- Ba$_8$W$_7$N$_{24}$Se(1 0 0) surface (P1, #1): r²SCAN (remark: may be polar) surface energy 0.5 J/m²
- bcc Co(1 1 0) surface: r²SCAN surface energy 2.5 J/m² [experiment: Co (Fm-3m): mean surface energy 1.95 J/m² (solid-vapour, near melting point)]
- LaScAu(1 1 3) surface (P4/nmm, #129): r2SCAN+rVV10 surface energy 1.3 J/m²
- BiAl(BO3)2 (R-3), (10-14) surface: r²SCAN surface energy 0.6 J/m²
- A15 Zr$_3$Sn(3 1 0) surface: r²SCAN surface energy 1.6 J/m²
- cubic CdIn$_2$S$_4$(1 1 0) surface: r²SCAN (remark: may be polar) surface energy 0.6 J/m²
- Ba$_7$Sb$_3$O$_2$(1 0 1) surface (I4/mmm, #139): r²SCAN surface energy 0.5 J/m²
- KPb$_3$Te$_4$(2 0 1) surface (Cmmm, #65): r2SCAN+rVV10 surface energy 0.3 J/m²
- Sr$_3$InP$_3$(1 0 2) surface (Pnma, #62): r²SCAN (remark: perhaps lowered by a distortion) surface energy 0.7 J/m²
- LaZn$_{11}$(4 1 1) surface (I4$_1$/amd, #141): r²SCAN surface energy 1.2 J/m²
- CaZn4Te5 (P3m1), (11-21) surface: r2SCAN+rVV10 surface energy 0.4 J/m²
- LiBaN(1 0 1) surface (P4$_2$/mmc, #131): r²SCAN surface energy 0.5 J/m²
- Ba$_{16}$Ag$_8$Sc$_7$GaO$_{32}$(1 1 4) surface (I4/mmm, #139): r²SCAN surface energy 1.0 J/m²
- Fe4Ni3 (P-1), (02-1) surface: r²SCAN surface energy 2.3 J/m²
- Sr2P2O7 (Pnma), (011) surface: r2SCAN+rVV10 surface energy 0.7 J/m²
- Na$_4$(O$_2$)$_3$(41$\bar{5}$0) surface (Cc, #9): r²SCAN (remark: perhaps lowered by a distortion) surface energy 0.5 J/m²